First-principles data

[LAK] tetragonal In₄As₂PSb [P-42m]: mixing enthalpy with respect to P-43m In₄P₃Sb and P-43m In₄As₃Sb = 2.188 meV atom⁻¹